Calculations on solid Ga(C3H9OP)Cl3 (C3H9OP has SMILES CP(C)(C)=O) (molecular crystal, space group Cc, 2 formula units per primitive cell) with rev-vdW-DF2 yield a mean Ga-Cl bond length of 2.188 Å, a mean Ga-O bond length of 1.862 Å, a closest approach of chlorine and hydrogen atoms in different molecules of 2.69 Å, a closest approach of chlorine and carbon atoms in different molecules of 3.60 Å, a closest approach of chlorine and oxygen atoms in different molecules of 3.40 Å and a closest approach of gallium and chlorine atoms in different molecules of 4.24 Å.